Simulation summary

La4Ge2As (space group No. 122), aluminum atom occupying a germanium lattice site, sublattice concentration 1/8 by DFT (PBEsol) → energy of substitution 1.7 eV
MoW4S7Se3 (space group No. 8) by HSE06+D3(BJ) (remark: doubtful: the k-points may have missed a band edge, or a crossing of bands) → calculated direct band gap 2.283 eV
CoO8Cl2 (space group No. 148), sheet, 1L by HISS → E_vac − E_CBM 3.9 eV
BiRhCa (1 0 0) surface (space group No. 62), 14.6 Å slab by PET-OMat-S (machine-learned potential) → γ_surf 0.6 J m-2
AgTeI (space group C2/m), (110) surface, 11.7 Å film by DFT (LDA) (remark: doubtful) → work function φ 5.6 eV
TiHf6N7 (space group No. 148), neutral interstitial nitrogen, 28-atom simulation cell, with respect to the elemental phases by PET-MAD-S 1.6 (machine-learned potential) → ΔE_f 3.3 eV
cadmium iodide (CdI2), neutral iodine vacancy defect in a sheet, 36-site supercell by DFT (PBEsol) (remark: doubtful) → work function φ 3.7 eV
hexagonal LaBr3 (space group P63/m), neutral Br vacancy, 24-atom cell by DFT (r2SCAN) → average outward breathing displacement of the defect's nearest neighbours -0.040 angstrom, largest host-atom relaxation distance 0.265 angstrom
ordered Sn0.6Si0.4 (space group No. 8), neutral silicon vacancy defect (site 2 of 4), Si-rich case, periodic cell with 30 atoms by MS1 (remark: doubtful: it includes the strain energy of another functional's geometry) → ΔE_f 1.8 eV
YCuP (space group P-6m2) by v2-sregTM → D(E) averaged from about 0.2 eV below to about 0.2 eV above E_F 0.470 states/eV per atom, average band velocity magnitude at E_F 4.529 10⁵ m/s
ordered Mg0.5Hg0.5Te (1 1 0) surface (space group No. 122), 11.4 Å slab by r2SCAN+D3(BJ) → E_vac − E_CBM 3.8 eV
CoRu5W2 (space group No. 38), zirconium atom occupying a tungsten lattice site (site 1 of 2), sublattice concentration 1/8 by DFT (r2SCAN) → energy of substitution 0.0 eV